DFT results

1. Si: silicon with 2 B added and 1 Si removed, structure 88dee1: PBEsol relative energy (starting structure = 0) 0.06 eV